Simulation summary

| crystal | space group | case | theory | remark | work function [eV] | measured |
|---|---|---|---|---|---|---|
| Cr2CN (0001) | No. 164 | 8.1 Å film | r2SCAN meta-GGA | doubtful | 4.15 | - |
| AsP | - | (11-20) film, about 9 Å thick, with Ge for the outermost As | revPBE | - | 4.65 | - |
| ScInN2 | R-3m | (10-10) surface, 4.7 Å film | WC | - | 3.49 | - |
| ordered Ta0.5Nb0.5P2 (010) | No. 8 | 8.1 Å film | revTPSS | - | 4.39 | - |
| Ag2Al3 | C2/m | (001) surface, 5.0 Å film | GGA-PBE | - | 4.25 | - |
| AlCu2Co2 (110) | No. 44 | 4.1 Å film | r2SCAN meta-GGA | - | 4.67 | - |
| delta-WN (11-20) | No. 187 | 5.7 Å film | GGA-PBE | - | 4.51 | WN (phase not stated): work function 5 eV |
| gray As | R-3m | sheet, 3 layers | DFT-LDA | doubtful | 4.39 | As (R-3m): work function 4.72 eV (photoelectric) |
| Ru | - | (0001) film, about 13 Å thick | DFT-LDA | - | 5.38 | - |
| IrPd3 | P-3m1 | (10-10) surface, 7.0 Å film | GGA-PBEsol | - | 5.39 | - |
| CoSi2 | - | (111) film, about 9 Å thick, with Cu for the outermost Si | GGA-PBE | - | 4.34 | - |
| NiAgCu2 | P4mm | (110) surface, 3.8 Å film | r2SCAN meta-GGA | - | 4.74 | - |